crystal & symmetry & case & method & remark & result \\
\hline
rhombohedral Ca2Co3Cu & #166 & - & WC & - & net magnetic moment 0.58 μB/atom \\
rhombohedral BaAuZn2 & #160 & - & PBEsol & without LO-TO splitting & highest zone-center phonon frequency 185 cm-1 \\
LuRu & Pm-3m & - & rev-vdW-DF2 & - & density of states within about 0.2 eV of the Fermi level 1.058 states/eV per atom; mean Fermi velocity 4.810 10⁵ m/s \\
monoclinic ordered Sn0.5Si0.125Ge0.375 & #8 & uniaxial [001] strain of +0.5% & PBEsol & without LO-TO splitting & highest zone-center phonon frequency 350 cm-1 \\